DFT results

Crystal & Symmetry & System & Theory & Work function φ [eV] \\
\hline
magnesium cobalt boride (Mg$_2$Co$_5$B$_4$) & No. 55 & (010) facet & DFT-r2SCAN & 4.06 \\
lanthanum lutetium selenide (La$_2$LuSe$_3$) & No. 164 & (10-12) facet & DFT-r2SCAN & 2.45 \\
IrHgIn3 & Pm-3m & (211) surface & DFT-r2SCAN & 4.09 \\
dicobalt boride(332) surface & No. 140 & - & DFT-r2SCAN & 4.90 \\